Computed values

## CoCuNiSi<sub>3</sub> (space group R3m, no. 160)
PET-OMat-S (machine-learned potential) results
mean atomic volume: 13.2 Å^3/atom

## Zr4Ni (space group I4/m)
PBEsol results
mean atomic volume: 19.6 Å^3/atom

## Ga<sub>2</sub>Al<sub>2</sub>P<sub>3</sub>Sb (space group P3m1, no. 156)
PBEsol results
mean atomic volume: 22.2 Å^3/atom

## TlF (space group Cmcm, no. 63)
PBE0 results
calculated band gap: 3.50 eV

## monoclinic MgZn₃Hg₂TeSSe₄ (space group Cm), 1/1 SL
PBEsol results
remark: doubtful: the gap is so narrow that the bands may be inverted
m<sub>h</sub>* (harmonic average over directions): 0.143 m0

## Ti2Al3Pt3 (space group R-3m), 1 + 1 superlattice
OFR2 results
remark: doubtful: it includes the strain energy of another functional's geometry
enthalpy of formation: -0.77 eV/atom

## Ni<sub>4</sub>BC (space group P-6m2, no. 187), 1:1 superlattice
r²SCAN results
density of states within about 0.4 eV of the Fermi energy: 0.482 states/eV per atom

## SrNi<sub>2</sub>Ge (space group R-3m, no. 166)
HSE06 results
remark: doubtful: it includes the strain energy of another functional's geometry
enthalpy of formation: -0.43 eV/atom